DFT results

| compound | symmetry | theory | DOS at the Fermi level (SOC included) [per eV per atom] |
|---|---|---|---|
| monoclinic Ca2BiPdO6 | P21/c, #14 | r2SCAN | 0.23 |
| Cs2Au2Si | C2/c | r2SCAN | 0.31 |